When Cr1 La1 O6 Te1 (P-31c) is calculated with r2SCAN+U, the density is 5.70 g/cm³ and the energy above competing phases is -32 meV/atom.
We ran Eliashberg theory (on r2SCAN's linear response, with PBEsol's spin-orbit correction) on Sb1 Sc5 Se4 (Immm) and found that its Sommerfeld coefficient γ in r2SCAN, with any correction for spin-orbit coupling is 23.92 mJ/(mol K²), its superconducting temperature by anisotropic Eliashberg theory in r2SCAN, with any correction for spin-orbit coupling is 5.8 K, its electron-phonon coupling λ is 0.79, its superconducting temperature by isotropic Eliashberg theory is 5.1 K, its spread of the superconducting gap over the Fermi surface in r2SCAN, with any correction for spin-orbit coupling is 82 % and its London penetration depth without defects in r2SCAN, with any correction for spin-orbit coupling is 57 nm.
When Cu1 Ge1 Zr4 (P4/mcc) is calculated with DFT-r2SCAN, the phonon-limited resistivity at 300 K along the best direction in r2SCAN is 63.79 μΩ cm, the ratio of the highest to the lowest resistivity by direction in r2SCAN is 2.38, the phonon-limited resistivity at 77 K by Ziman's formula in r2SCAN is 18.31 μΩ cm, the rise of the phonon-limited resistivity with temperature at 300 K in r2SCAN is 0.354 % per K, the Drude lifetime of the electrons at 300 K in r2SCAN is 5.1 fs and the plasma energy in r2SCAN is 3.03 eV.
We ran DFT-r2SCAN on ScTi9N9 (P-1) and found that its calculated band gap is 0.00 eV.